{"formula": "TiVO₄", "sg": "Pmn2₁, orthorhombic", "xc": "PET-OMat-S (machine-learned potential)", "relative energy E_rel (reference: C2/c structure) [meV per atom]": -10.20}
{"formula": "CoCdO₃", "sg": "Pnma, orthorhombic", "xc": "LAK", "remark": "doubtful: it includes the strain energy of another functional's geometry", "relative energy E_rel (reference: C2/c structure) [meV per atom]": 26.26}
{"formula": "SiO2", "sg": "P6222", "xc": "non-SCC DFTB (tight binding)", "relative energy E_rel (reference: C2/c structure) [meV per atom]": 0.12}
{"formula": "post-perovskite MgGeO3", "sg": "Cmcm", "xc": "r2SCAN", "remark": "doubtful: it includes the strain energy of another functional's geometry", "relative energy E_rel (reference: C2/c structure) [meV per atom]": 132.5}
{"formula": "VPO5", "sg": "C2/m", "xc": "PBEsol", "remark": "doubtful", "relative energy E_rel (reference: C2/c structure) [meV per atom]": -33.84}
{"formula": "SbO2", "sg": "P42/mnm", "xc": "WC", "remark": "doubtful: it includes the strain energy of another functional's geometry", "relative energy E_rel (reference: C2/c structure) [meV per atom]": 190.7}